Within LAK on r2SCAN geometries, rhombohedral InGaZnO₄ (R3m) with Ta substituting for 25% of the In (3.1×10²¹ dopants per cm³) (Ga/Zn layer-ordered crystal, periodic neutral dopants, pristine r2SCAN cell, no SOC) (remark: not checked against measurements) is found to have a mean energy of the second-lowest majority-spin Ta d level in the conduction band (above the valence band edge) of 4.22 eV, a bottom of the second-lowest majority-spin Ta d level in the conduction band (above the valence band edge) of 3.89 eV, a top of the second-lowest majority-spin Ta d level in the conduction band (above the valence band edge) of 4.59 eV, a filling of the second-lowest majority-spin Ta d level in the conduction band of 0.0 % and a share on Ta of the second-lowest majority-spin Ta d level in the conduction band of 64 %.